DFT results

initially bare RuO2(110) after substitution of 0.9 O per nm², each by 2 Cl, 1.18 nm² cell by r2SCAN+rVV10 (remark: from a provisional projection) → mean Cl-Ru ICOHP for added Cl bonded to 2 Ru -2.72 eV, mean Cl-Ru bond order (ICOBI) for added Cl bonded to 2 Ru 0.42
Cl adsorbed at 11.9 nm⁻² on Ru(0001) bearing a 0.25 ML (2×2) adlayer of hcp-site O, 1.01 nm² cell by r2SCAN+rVV10 (remark: a rebuilt layer, which a real surface needn't reach; from a provisional projection) → mean Cl-Ru ICOHP for added Cl bonded to 1 Ru -3.66 eV, mean Cl-Ru bond order (ICOBI) for added Cl bonded to 1 Ru 0.64